When a 2D sheet of silicon disulfide (using the GeS₂ cell parameters) is calculated with PBE+SOC, the ionization potential (IP) is 5.83 eV.